{"formula": "Li6VBr4Cl4", "sg": "I4/mmm", "xc": "rSCAN", "remark": "doubtful: it includes the strain energy of another functional's geometry", "energy of mixing from Li6VCl8 and Li6VBr8 in the Fm-3m structure [meV/atom]": 11.46}